DFT results

Au3Pd4Hf2 [C2/m, no. 12] was studied in r²SCAN, where its volume equals 16.6 Å³ per atom.

Within r²SCAN, Pt3Pd2B2 [C2/m, no. 12] is found to have a quadrupole coupling size (B) of 0.553 MHz and a highest NQR line (B) of 0.280 MHz.